DFT results

According to r2SCAN+D3(BJ), a two-dimensional (2D) nanosheet of nickel dioxide (NiO<sub>2</sub>) (R-3m) (3-layer stack) has an energy of cleavage of 0.37 J m⁻².
According to PET-MAD-S 1.6+D3(BJ) (machine-learned potential), a two-dimensional (2D) nanosheet of Al<sub>2</sub>B<sub>4</sub>N<sub>5</sub>P (R3) (layer number N = 1) has an energy of cleavage of 0.40 J m⁻².
According to rVV10, a two-dimensional (2D) nanosheet of Bi<sub>4</sub>S<sub>2</sub>Sb<sub>2</sub>Te<sub>7</sub> (P1) (layer number N = 1) has an energy of cleavage of 0.41 J m⁻².
According to rVV10, a two-dimensional (2D) nanosheet of SiSnTe<sub>3</sub> (P-31m) (layer number N = 1) has an energy of cleavage of 0.42 J m⁻².